{"compound": "an O dangling bond (backed by one Si) with added H near the interface of amorphous SiO2 on monolayer MoS2", "system": "0.7 Å into the amorphous SiO2 from interface 2", "method": "r2SCAN+rVV10", "remark": "one site in one model; shallow levels aren't counted; a lower structure may be missing", "stable charge across the gap of monolayer MoS2 [e]": 0.00}
{"compound": "p(2×2)-O on Ir(111) at a quarter monolayer in fcc hollows", "system": "gain peak (mostly the Ir-H stretch of IrH bonded to 9 Ir) in the infrared difference spectrum (after less before, reacting groups only, field normal to the surface, 20 cm-1 line width) of the step Pt(MeCp)Me3 → C9H15Pt* + H* (Pt(MeCp)Me3 dissociates at a C-H bond of the ring's methyl), cell covering 1.0 square nanometres", "method": "r2SCAN+rVV10", "remark": "not checked against measurements; the product may have lower forms", "infrared intensity gained (per cell, as that of one line of the same height) [km/mol]": 1.0}
{"compound": "thermal ALD of Mo on Mo(110) from Mo(CO)6, then CH3CH2OH", "system": "doses: 10 Pa for 2 s then 100 Pa for 10 s, with 5 s purges", "method": "a mean-field microkinetic model on RPBE//rev-vdW-DF2 (worse than guessing on published processes)", "remark": "this model missed its lab check; the model has no sink for the precursor's carbon, so any that stays limits growth; saturation is unsure, as dense layers rebuild the surface; unlimited, CVD-like growth from an endless supply of gas, with solid Mo2C favoured; not yet steady", "net Mo growth per cycle (200 °C) [atoms/nm²]": 5200, "net Mo growth per cycle (300 °C) [atoms/nm²]": 120}
{"compound": "β-Si3N4", "space_group": "P63/m", "system": "Mg on Si's site next to interstitial H, net spin 1 μB at charge 0 and 0 μB at charge -1, in a metastable form at charge 0", "method": "HISS", "remark": "such values missed their lab check", "effective phonon energy (charge 0, along the 0/-1 configuration coordinate) [meV]": 67, "relaxation energy (charge -1, from the geometry of charge 0) [eV]": 1.02, "Huang Rhys factor (charge -1, from the geometry of charge 0)": 12, "effective phonon energy (charge -1, along the 0/-1 configuration coordinate) [meV]": 75, "emission width at 0 K (electron capture at charge 0) [eV]": 0.69}